With LAK on r2SCAN geometries, we obtain for an O atom (bonded to 1 Ga and 3 Zn; 2.75 Å from the defect) at an O vacancy holding two H (charge +2; as one H on metal and a hydroxyl; the missing O was bonded to 2 In and 1 Ga; nearest metals Ga at 1.8 Å, In at 2.3 Å, In at 2.4 Å, Zn at 3.4 Å and Zn at 3.7 Å) in amorphous oxide with a metal composition of In:Ga:Zn = 5:1:6 (remark: such values missed their lab check; a learned potential made the glass) a ¹⁷O NMR quadrupolar coupling parameter C_Q of 1.81 MHz.
With r2SCAN with semicore states, we obtain for an O atom (bonded to 3 In and 1 Zn at 2.02 to 2.34 Å) in amorphous In-Ga-Zn oxide (In:Ga:Zn = 3:2:1) (defect-free, quenched sample 6) (remark: such values missed their lab check; a learned potential made the glass) a ¹⁷O NMR quadrupolar coupling parameter C_Q of 2.91 MHz.